Computed values

Compound	System	Method	Remark	Binding energy of the Ru 3d5/2 photoemission line (zero at the Fermi level, calibrated using one measured line) [eV]	Ru 3d5/2 BE shift from the substrate signal [eV]
Ru(0001)-(2×2) with 0.25 ML of O in hcp sites	surface Ru atom (bonded to 9 Ru, and to Se of the adsorbate; 1.2 Å below the adsorbate-free surface's top heavy atom) beside intact adsorbed H2Se, coverage 0.99 × 10¹⁴ cm⁻²	RPBE ΔSCF on r2SCAN+rVV10 geometries	its lab check passed, but had no case like this; at best metastable, as a reacted form is lower	279.66	-0.34